Computed values

With HSE06, we obtain for W-for-Si substitution near the SiO$_{2}$/Si$_{3}$N$_{4}$ interface (1.2 Å into the amorphous SiO2 from interface 2, at a site bonded to 1 N + 3 O) (remark: one site in one model; a metastable level; includes a wider rearrangement of the stack; this method missed its lab check) a transition level above valence band of amorphous Si3N4 (0/-1) of 3.52 eV, a transition level below conduction band of amorphous Si3N4 (0/-1) of 0.92 eV, a transition level above valence band of amorphous SiO2 (0/-1) of 5.86 eV and a transition level below conduction band of amorphous SiO2 (0/-1) of 1.62 eV.